{"formula": "C10H22O2Sn", "sg": "P-1", "xc": "r2SCAN+rVV10", "mh* along a [m_e]": 1.1, "mh* (8° from c) [m_e]": 37}